First-principles data

a-InGaZnO4 (low density, 4.75 g/cc), O atom (neighbours Ga at 1.88 Å (which has 4 O), Ga at 1.91 Å (4 O), In at 2.29 Å (5 O); 2.28 Å from the defect) at an O vacancy (charge +2; the missing O was bonded to 2 In and 1 Ga; nearest metals In at 1.9 Å, In at 2.5 Å, Ga at 2.7 Å, Ga at 3.4 Å and In at 3.8 Å), broadening = 1 eV, energy calibrated to expt. ZnO peak
functional: LAK with a full core hole on r2SCAN geometries
remark: not checked against measurements; a learned potential made the glass
absolute height of the 1st of 3 peaks in the oxygen K-edge absorption spectrum: 0.93 Mb
O K-edge absorption cross section at the 2nd of 3 peaks: 0.99 Mb
O K-edge XANES peak cross-section (peak 3 of 3): 0.71 Mb

Mn_Al substitutional defect in the Σ11(113)[1-10] STGB of AuCu3-type Al3Sc, one segregated atom for every 1.11 nm² of boundary
functional: r2SCAN
remark: not checked against measurements
Rice-Wang embrittlement energy per solute atom, signed negative for embrittlers and positive for cohesion enhancers, solute at its lowest-energy site on either fracture surface: 0.10 eV
segregation-induced change in ideal work of fracture per unit area, solute at its most stable site on either fracture surface: 0.01 J m⁻²
surface segregation energy from a substitutional site in bulk Al3Sc, solute at its most stable site on either fracture surface (negative if bound): 0.01 eV

MgO, S replacing O, charge +1, spin 1/2, about D2h symmetry, nucleus: O with 6 Mg at 2.11 to 2.18 Å, 2.92 Å from the atom with the most spin, mean of 2 alike
functional: DD-PBE0 on HSE06 geometries
¹⁷O A_iso: -23.5 MHz
¹⁷O dipolar hyperfine coupling T (A∥ = a_iso + 2T): -22.7 MHz
¹⁷O C_Q: -2.39 MHz
spin density integrated over the atom's Voronoi cell: 0.135 electrons

a-InGaZnO (In:Ga:Zn = 3:2:1), O atom (bonded to 3 In and 1 Ga; 3.97 Å from the defect) at interstitial H (charge -1; as a hydroxyl; nearest metals Ga at 2.3 Å, Zn at 2.6 Å, In at 2.7 Å, Ga at 2.7 Å and Ga at 3.0 Å)
functional: LAK on r2SCAN geometries
remark: such values missed their lab check; a learned potential made the glass; it may ionize in a larger cell; metals trap two of the electrons, and in HSE06 such forms are almost never as stable as charge +1
¹⁷O quadrupole coupling constant (C_Q): 2.74 MHz

amorphous In-Ga-Zn oxide (In:Ga:Zn = 1:3:6), O atom (bonded to 1 Ga and 2 Zn; 2.85 Å from the defect) (the higher in coupling of 2 such) at interstitial H (charge -1; as H on metal; nearest metals Zn at 1.6 Å, Zn at 1.9 Å, Zn at 2.7 Å, Ga at 2.9 Å and Zn at 3.3 Å)
functional: HSE06 on r2SCAN geometries
remark: such values missed their lab check; a learned potential made the glass; usually not the lowest form at this charge; includes a lasting rearrangement of the glass
¹⁷O quadrupole coupling constant (C_Q): 5.20 MHz

a-InGaZnO (In:Ga:Zn = 4:1:1), O atom (bonded to 3 In; 3.42 Å from the defect) at interstitial H (charge -1; as H on metal; nearest metals Ga at 1.6 Å, Zn at 1.8 Å, In at 2.5 Å, Zn at 2.7 Å and Ga at 3.1 Å)
functional: HSE06 on r2SCAN geometries
remark: such values missed their lab check; a learned potential made the glass; usually not the lowest form at this charge; includes a lasting rearrangement of the glass
¹⁷O quadrupole coupling constant (C_Q): 5.75 MHz

gas-phase dissociative electron attachment e⁻ + Pt(CO)3(CNMe) → Pt(CO)3 + CNMe⁻ (as loosely held pieces), CNMe: methyl isocyanide
functional: r2SCAN-D4//ωB97X-D3(BJ)
remark: not checked against measurements
thermodynamic energy threshold E_thr at 0 K: 1.11 eV

OH-terminated α-cristobalite SiO2(101) with 4.9 single Si-OH groups per nm², loss peak (mostly the umbrella of CH3 bonded to Si) in the infrared difference spectrum (after less before, reacting groups only, field normal to the surface, 20 cm-1 line width) of the step O-SiMe3* + GaMe3 → O-GaMe2* + SiMe4 (earlier: SiMe3(NMe2) binds at O-H and loses NMe2 as HNMe2), supercell cross-section 1.6 nm²
functional: r2SCAN+rVV10
remark: such values missed their lab check in r2SCAN+rVV10; the product may have lower forms
harmonic frequency ω: 1274 cm⁻¹

GaAs, Be-Sn pair (Be_Ga–Sn_Ga), most favourable atomic arrangement for each defect charge
functional: HSE06
minimum principal component of the elastic dipole tensor for q = 0 (positive = expansive): -1.2 eV
intermediate eigenvalue of the elastic dipole tensor in charge state 0 (positive for lattice expansion): -1.2 eV
elastic dipole tensor, max. principal value (q = 0, > 0 for expansion): -1.1 eV

amorphous In-Ga-Zn oxide (In:Ga:Zn = 1:3:2), O atom (bonded to 1 In, 2 Ga and 1 Zn; to 2 Ga and 1 Zn without the defect; 2.68 Å from the defect) at an O vacancy holding two H (charge +2; as one H on metal and a hydroxyl; the missing O was bonded to 2 Ga and 2 Zn; nearest metals Zn at 1.5 Å, Ga at 1.9 Å, Zn at 2.2 Å, Ga at 2.3 Å and Ga at 3.3 Å)
functional: r2SCAN
remark: such values missed their lab check; a learned potential made the glass; the sign means little, as η is near 1
¹⁷O quadrupole coupling constant (C_Q): 3.32 MHz
EFG tensor asymmetry: 0.95

fluorine-terminated m-HfO2(-111) with a F surface density of 18.3 nm⁻², etch step *HfF4 + *O + HF(g) + HF(g) → *HfF4-F + *O-H + HF(g) (HF splitting its H-F bond over HfF4 and O, with a second HF as the proton's relay), initial bond lengths at one Hf site: Hf–O 1.96, 1.98, 2.22 Å, Hf–F 2.01, 2.05, 2.14, 2.34 Å, cell area 1.31 nm²
functional: HSE06-D3(BJ)//r2SCAN+rVV10
remark: not checked against measurements; the product is barely a minimum; the surface is metastable, as it has a lower form
energy change from the separated reactants to the products as adsorbed, desorption not included: 0.23 eV

TiO2 in I4_1/amd, tetragonal, anatase structure, uniaxial tension along [110], all other stress components relaxed
functional: r2SCAN
remark: past the first instability in r2SCAN
interatomic distance of the most elongated Ti-O neighbor pair at 7.5% strain in tension: 1.970 Å
interatomic distance of the most elongated Ti-O neighbor pair at 10% strain in tension: 1.985 Å
interatomic distance of the most elongated Ti-O neighbor pair at 12.5% strain in tension: 2.002 Å
interatomic distance of the most elongated Ti-O neighbor pair at 15% strain in tension: 2.020 Å
interatomic distance of the most elongated Ti-O neighbor pair at 17.5% strain in tension: 2.040 Å
interatomic distance of the most elongated Ti-O neighbor pair at 20% strain in tension: 2.061 Å

ZnEt2 adsorbed on chlorinated α-Al2O3(0001), with 5.1 terminal Cl and 5.1 bridging OH per nm², molecular adsorption, coverage 0.73 nm⁻²
functional: RPBE-D3//r2SCAN+rVV10
remark: not checked against measurements
binding energy to the surface (negative if bound): -0.33 eV

gas-phase addition Mo((CH3)3CN)2(N(CH3)2)2 + HCl → Mo((CH3)3CNH)((CH3)3CN)(N(CH3)2)2Cl
functional: transition-state theory with Eckart tunneling on ωB97M-V//ωB97X-D3(BJ)
remark: not checked against measurements; overstated, as the saddle lies below the reactants; may be far slower at low pressure
log10 of the per-collision reaction probability at 100 °C in the high-pressure limit: -1.1
log10 of the per-collision reaction probability at 200 °C in the high-pressure limit: -1.9
log10 of the per-collision reaction probability at 300 °C in the high-pressure limit: -2.4
log10 of the per-collision reaction probability at 400 °C in the high-pressure limit: -2.7

La–Sc co-doped polar o-phase ZrO2 (Pca2_1) with La on 3.12% and Sc on 3.12% of cation sites, compensated by vacancies on 1.56% of O sites, stress-free, one Zr30LaScO63 SQS, monodomain, 1 = long axis, 3 = polarization direction with fluorite as the nonpolar reference
functional: PBEsol
remark: not checked against measurements
elastic constant C44: 78 GPa
elastic constant C55: 76 GPa
elastic constant C66: 107 GPa

t-phase (P42/nmc) HfO2 containing 6.25 at.% Sr on a cation basis and compensating V_O on 3.12% of the O sites, with Sr successively filling adjacent cation planes parallel to (001) of the polar phase, Hf30Sr2O62 cell at its equilibrium lattice parameters
functional: HSE06 on r2SCAN+rVV10 geometries
remark: not checked against measurements; the tetragonal cell is distorted, and is tetragonal only on average
calculated band-gap energy (counting any defect levels): 5.78 eV

HfI4* + SiCl3* → HfI3* + SiCl3I* over Si-terminated HfSi(210), with the axes ordered b < c < a
functional: harmonic transition-state theory on RPBE//rev-vdW-DF2
remark: an adsorbate has partly split; close to its periodic image, so may depend on the cell's size; the barrier may be too low, as DFT didn't follow the whole path; a much lower path may exist
log10 of the reverse rate coefficient in s⁻¹ per surface site at 300 °C, for unit coverages of the reacting species: 4.3

GaF3(01-12) at its sixfold site, reaction Ga(Me2amd)2* + F* + H(Me2amd)(g) → Ga(Me2amd)3* + HF(g) (Me2amd = N,N'-dimethylacetamidinate) at a top Ga atom (originally bonded to 6 F), 2.01 nm² cell
functional: r2SCAN+rVV10
remark: not checked against measurements; a state may be metastable
energy change on ligand uptake: 1.05 eV

Cl replacing O in the TiN(001) / a-ZrO2 / TiN(001) stack with 5.2 O atoms per nm² in excess, 2.1 angstrom from the electrode's outer atomic plane at interface no. 1, bonding partners 1 Ti and 2 Zr, 8.6×10¹³ per square centimetre
functional: PBEsol
remark: one site in one model; includes a wider rearrangement of the stack; not checked against measurements
E_form (E_F = electrode Fermi level, μ referenced to molecular Cl2 and O2): 2.92 eV

gaseous Cu(acac)(thf), name: (acetylacetonato)(tetrahydrofuran)copper
functional: ωB97M-V//ωB97X-D3(BJ)
remark: not checked against measurements
adiabatic IP: 6.36 eV

wurtzite AlN in P63mc, Mo on Al's site, charge +1, spin 1, about C3v symmetry, nucleus: N with 3 Al at 1.91 Å and 1 Mo at 2.06 Å, 2.06 Å from the atom with the most spin
functional: HSE06
atomic p spin population ρ_p (PAW sphere): 0.025 electrons

bixbyite In2O3 in Ia-3, cubic, Ti-Zn pair (Ti_In–Zn_In), charge +1, spin 1/2, on the In site with 6 O at a mean 2.19 Å and the In site with 6 O at a mean 2.19 Å, about C1 symmetry, nucleus: Ti with 6 O at 1.88 to 2.16 Å, part of the defect, 5.7 Å from the atom with the most spin
functional: r2SCAN on HSE06 geometries
remark: transition-metal guests' couplings missed their lab check; a lower, rearranged state exists; in a test radical the isotropic part was over 25% off the all-electron value
isotropic HFCC of titanium-47: 0.12 MHz
⁴⁷Ti anisotropic hyperfine coupling b (A∥ = a + 2b): -0.02 MHz

diffusion of the pair of substitutional S and a vacancy on Cu sites along the Σ5 (310)[001] symmetric tilt grain boundary in θ-CuAl2
functional: PBEsol
remark: not checked against measurements; the defect's lowest form includes an antisite, and might come apart; a path might leave an antisite behind; a lower path may exist
migration energy along [1-30]: 2.68 eV
migration barrier along the easiest direction, referenced to bulk: 0.17 eV
migration barrier in the easiest direction minus the bulk's, plus the segregation energy: -0.72 eV

gas-phase reaction of Al(C2H5)3 with CH3C(O)OH to form Al(CH3C(O)O)(C2H5)2 by proton transfer and C2H6 elimination
functional: ωB97M-V//ωB97X-D3(BJ)
Eckart tunneling coefficient of the highest-lying transition state at 100 °C: 1
Eckart tunneling coefficient of the highest-lying transition state at 200 °C: 1
Eckart tunneling coefficient of the highest-lying transition state at 300 °C: 1
Eckart tunneling coefficient of the highest-lying transition state at 400 °C: 1